Simulation summary

molysite (FeCl3) by r2SCAN+U → mass per unit volume 2.73 g/cm3, energy relative to competing phases -82 meV per atom [experimental value: density 2.898 g/cm³ (298 K)]
cubic Mn6ZnSiC2 (space group Fm-3m) by r2SCAN → mass per unit volume 6.05 g/cm3, cohesive energy 4.18 eV per atom, DOS at the Fermi level 0.422 per eV per atom
orthorhombic CsKCoO3 (space group Aem2) by r2SCAN+U → mass per unit volume 3.84 g/cm3, energy relative to competing phases 33 meV per atom
monoclinic CsIn5S8 (space group C2/m) by r2SCAN → mass per unit volume 4.68 g/cm3, energy relative to competing phases 1 meV per atom, cohesive energy 3.49 eV per atom
Zr5Os3 (space group P63/mcm) by r2SCAN → mass per unit volume 11.06 g/cm3, energy relative to competing phases 74 meV per atom, cohesive energy 7.00 eV per atom, DOS at the Fermi level 0.87 per eV per atom
rhombohedral AuTaN2 (space group R-3m) by r2SCAN+rVV10 → mass per unit volume 12.73 g/cm3, energy relative to competing phases 249 meV per atom, cohesive energy 6.07 eV per atom
cubic RbGaF3 (space group Fm-3m) by r2SCAN → mass per unit volume 4.22 g/cm3, cohesive energy 3.99 eV per atom
orthorhombic URhC2 (space group Pmmn) by r2SCAN → mass per unit volume 11.94 g/cm3, energy relative to competing phases 186 meV per atom, cohesive energy 6.71 eV per atom, DOS at the Fermi level 0.52 per eV per atom